DFT results

F on O's site next to Lu on Hf's site in monoclinic HfO2 (space group P21/c) (on the O site with 3 Hf neighbours at a mean 2.08 Å, net spin 0 μB at charge 0 and 1 μB at charge -1) was studied in HISS (remark: depends on the cell's size), where its mass-weighted displacement ΔQ between charge states 0 and -1 equals 2.48 amu^½ Å and its largest atomic displacement between the 0 and -1 charge states equals 0.20 Å. Within DD-r²SCAN, N on Si's site next to interstitial C in diamond cubic Si (space group Fd-3m) (net spin 1 μB at charge 0 and 0 μB at charge -1) is found to have a mass-weighted displacement ΔQ between charge states 0 and -1 of 1.22 amu^½ Å and a largest atomic displacement between the 0 and -1 charge states of 0.17 Å. A substitutional Ni impurity at the Zr site in m-zirconium oxide (net magnetization 2 μB (q = +2), 1 μB (q = +1), metastable geometry for q = +1) was studied in DD-r²SCAN (remark: the same atoms are lower as another defect), where its mass-weighted displacement ΔQ between charge states +2 and +1 equals 2.47 amu^½ Å and its largest atomic displacement between the +2 and +1 charge states equals 0.13 Å. An Ag substitutional in diamond (carbon) (overall spin moment 2 μB when the defect charge is -1, 1 μB when it is -2) was studied in DD-r²SCAN (remark: the spin is unsure), where its mass-weighted displacement ΔQ between charge states -1 and -2 equals 0.83 amu^½ Å and its largest atomic displacement between the -1 and -2 charge states equals 0.06 Å. A substitutional Hf impurity at the La site in hexagonal lanthanum(III) oxide (net magnetization 0 μB (q = +1), 1 μB (q = 0), metastable geometry for q = +1) was studied in DD-r²SCAN (remark: a lower state was found; one charge is never the lowest (negative U)), where its mass-weighted displacement ΔQ between charge states +1 and 0 equals 2.87 amu^½ Å and its largest atomic displacement between the +1 and 0 charge states equals 0.11 Å. A vacancy of Ge in α-quartz GeO2 (space group P3121) (net spin 0 μB at charge 0 and 1 μB at charge -1, in a metastable form at charge -1) was studied in hybrid DFT (HSE06) (remark: one charge is never the lowest (negative U)), where its mass-weighted displacement ΔQ between charge states 0 and -1 equals 6.46 amu^½ Å and its largest atomic displacement between the 0 and -1 charge states equals 0.39 Å. Within hybrid DFT (HSE06), interstitial oxygen near the interface between amorphous HfO2 and the underlying amorphous In2O3 (inside the amorphous HfO2 film, 2.5 Å off interface 1, +2 state bonded to 2 hafnium and 1 oxygen, -2 state bonded to 3 hafnium) (remark: one site in one model; a metastable level; the defect moves or rebonds away from this site; this method missed its lab check; includes rebonding) is found to have a mass-weighted displacement ΔQ between charge states 0 and -1 of 17.4 amu^½ Å. Within hybrid DFT (HSE06), a vacancy neighboring a B substitutional in Ge (germanium) (overall spin moment 0 μB when the defect charge is -1, 1 μB when it is -2) (remark: the spin is unsure; the pair isn't bound at some charges; depends on the cell's size) is found to have a mass-weighted displacement ΔQ between charge states -1 and -2 of 2.75 amu^½ Å and a largest atomic displacement between the -1 and -2 charge states of 0.13 Å. Within HISS, a vacant O site neighboring a vacant O site in ordered Hf0.5Zr0.5O2 (space group Pc) (on the O site with 2 Hf + 2 Zr neighbours at a mean 2.19 Å and the O site with 2 Hf + 2 Zr neighbours at a mean 2.19 Å, net spin 0 μB at charge 0 and 1 μB at charge -1, metastable configuration at charge 0) (remark: one charge is never the lowest (negative U)) is found to have a mass-weighted displacement ΔQ between charge states 0 and -1 of 1.97 amu^½ Å and a largest atomic displacement between the 0 and -1 charge states of 0.12 Å. Within hybrid DFT (HSE06), Zr_Al near the a-ZrO2/a-Al2O3 interface (at a depth of 0.8 Å in amorphous Al2O3 from interface 1, 5-fold coordinated by O) (remark: one site in one model; the glass itself may hold the carrier; includes a wider rearrangement of the stack; not converged with the cell's size; this method missed its lab check; includes rebonding) is found to have a mass-weighted displacement ΔQ between charge states 0 and -1 of 11.6 amu^½ Å. Cu on In's site in zinc-blende InP (space group F-43m) (net spin 2 μB at charge 0 and 1 μB at charge -1) was studied in DFT (r2SCAN), where its mass-weighted displacement ΔQ between charge states 0 and -1 equals 1.58 amu^½ Å and its largest atomic displacement between the 0 and -1 charge states equals 0.06 Å. Within DFT (r2SCAN), Os on Sn's site in rutile SnO2 (space group P42/mnm) (net spin 0 μB at charge +2 and 1 μB at charge +1, in a metastable form at charge +1) is found to have a mass-weighted displacement ΔQ between charge states +2 and +1 of 1.40 amu^½ Å and a largest atomic displacement between the +2 and +1 charge states of 0.07 Å. A substitutional Se impurity at the O site in beta-gallia (O site type: 3 × Ga at mean 1.91 Å, spin polarization 1 μB at q = +1 and 0 μB at q = 0) was studied in DD-r²SCAN (remark: one charge is never the lowest (negative U)), where its mass-weighted displacement ΔQ between charge states +1 and 0 equals 3.26 amu^½ Å and its largest atomic displacement between the +1 and 0 charge states equals 0.24 Å. Within hybrid DFT (HSE06), Zn on Hf's site near the interface of amorphous HfO2 on amorphous InGa3Zn2O8 (1.7 Å into the amorphous HfO2 from interface 1, at a site bonded to 6 O) (remark: one site in one model; involves a charge at which the stack's own anions bond to each other; not converged with the cell's size; this method missed its lab check; includes rebonding) is found to have a mass-weighted displacement ΔQ between charge states 0 and -2 of 13.0 amu^½ Å. Within DFT (r2SCAN), a substitutional Au impurity at the In site in bixbyite indium sesquioxide (In site type: 6 × O at mean 2.18 Å, spin polarization 0 μB at q = +2 and 1 μB at q = +1) (remark: one charge is never the lowest (negative U)) is found to have a mass-weighted displacement ΔQ between charge states +2 and +1 of 2.21 amu^½ Å and a largest atomic displacement between the +2 and +1 charge states of 0.26 Å. Si on C's site next to a vacancy of C in 4H-SiC (space group P63mc) (on the quasi-cubic site of C and the quasi-cubic site of C, net spin 0 μB at charge +2 and 1 μB at charge +1) was studied in HISS, where its mass-weighted displacement ΔQ between charge states +2 and +1 equals 1.89 amu^½ Å and its largest atomic displacement between the +2 and +1 charge states equals 0.25 Å.